- bilayer of a-Al2O3 on top of a-In3GaZn2O8, O atom (bonded to 3 Al at 1.73 to 2.07 Å; 4.2 Å into the amorphous Al2O3 from the interface) in a stack: r²SCAN ΔSCF on HSE06 geometries (remark: atoms' shifts narrowly missed their lab check; one small model of the interface) ΔBE(O 1s) vs. the amorphous Al2O3 interior mean -0.53 eV
- monoclinic HfO2 (space group P21/c), Mg on Hf's site next to interstitial Cu, charge +1, atom: O with 1 Cu at 1.82 Å, 2 Hf at 2.16 to 2.23 Å and 1 Mg at 2.24 Å, 1.8 Å from the defect: r²SCAN ΔSCF (remark: such values missed their lab check; less sure, as charge may have moved towards the hole) O 1s binding energy shift with respect to the corresponding site in the pristine bulk 0.65 eV, O 1s BE shift referenced to the mean over O sites in the pristine host 0.40 eV, core-hole screening component of the oxygen 1s XPS chemical shift vs. the same crystallographic site in the defect-free crystal -0.58 eV